Computed values

Formula	Symmetry	Theory	Surface energy per unit area [J m-2]
(1 0 0)-oriented orthorhombic H3Os2V2 surface	No. 55	r2SCAN	2.34
(1 1 0)-oriented tetragonal HMnTi surface	No. 129	r2SCAN	2.05
(11-20)-oriented rhombohedral Bi3HfIr4O14 surface	No. 166	r2SCAN	1.30
(1 1 0)-oriented rock salt lithium bromide surface	No. 225	r2SCAN	0.24